Calculated properties

tetragonal SnLaMg (I4/mmm), (100)-oriented surface, d_slab = 4.5 Å
functional: PET-OMat-S (machine-learned potential)
surface energy γ: 0.87 J m-2

RhMnSe4 (P2/m), sheet, 1 layer
functional: rev-vdW-DF2
E_f: -0.31 eV/atom

tetragonal TaZrSi (I4/mmm), (001)-oriented surface, d_slab = 21.9 Å
functional: DFT (r2SCAN)
avg. NN distance r_NN: 2.745 angstrom
vertical distance between the film's topmost and bottommost nuclei: 19.54 angstrom
minimum interatomic distance: 2.718 angstrom

Pd6Al5 (Immm)
functional: MEAM (force field)
G_H: 37.18 GPa
Hill-averaged Young's modulus: 102.7 GPa
Poisson's ratio (Hill): 0.381
polycrystalline longitudinal sound velocity: 4.819 km/s
polycrystalline transverse sound velocity: 2.110 km/s
elastic Debye temperature θ_D: 294.4 K

orthorhombic ordered CoTeCl0.5Br0.5 (Pmm2), two-dimensional crystal, 2-layer
functional: DFT (r2SCAN)
net magnetization: 0.05 μB/atom

rhombohedral Ti4HfC2N3 (R3m), S at the C position (next to 6 Ti), sublattice concentration 1/8
functional: DFT (r2SCAN)
average DOS within approximately ±0.4 eV of the Fermi level: 0.335 states/eV per atom

rhombohedral ordered Cd0.25Hg0.75Se0.25S0.75 (R3m)
functional: r²SCAN+D4
remark: doubtful: the gap is so narrow that the bands may be crossed or inverted
calculated E_g: 0.06 eV

orthorhombic Zn3PtPd3Mn (Pmmm)
functional: PET-OMat-S (machine-learned potential)
E_f: -0.51 eV/atom

orthorhombic CoMn5 (Cmmm), (100)-oriented surface, d_slab = 7.0 Å
functional: SOGGA
remark: doubtful
vacuum work function: 4.39 eV

rhombohedral USrO4, (11-20)-oriented surface, d_slab = 3.9 Å
functional: MVS
electron affinity (EA): 2.77 eV

triclinic SnRbTe2S (P-1)
functional: hybrid DFT (HSE06)
V/N: 39.3 A^3/atom

antiperovskite Rb3AuO (Pm-3m), Se substituting for O, 1 in 7
functional: hybrid DFT (HSE06)
calculated largest energy gap near the Fermi level: 1.316 eV
calculated energy gap between occupied and unoccupied states: 1.316 eV

tetragonal GaInZn2Sr (I4mm)
functional: SOGGA
average DOS within approximately ±0.4 eV of the Fermi level: 0.365 states/eV per atom

monoclinic RuLi2Na2O4 (C2/m)
functional: r²SCANh
remark: not the ground state
calculated largest energy gap near the Fermi level: 1.822 eV
calculated energy gap between occupied and unoccupied states: 1.822 eV
largest single-site spin moment (m_max): 1.312 μB

SrLaCu2As2 (P-3m1), neutral Sr-on-La antisite, 24-atom cell
functional: vdW-DF2
average DOS within approximately ±0.4 eV of the Fermi level: 0.339 states/eV per atom

InGa6P3As4 (R3m), Fe substituting for Ga (site 1 of 6), 1 in 18
functional: hybrid DFT (HSE06)
energy of substitution: 1.32 eV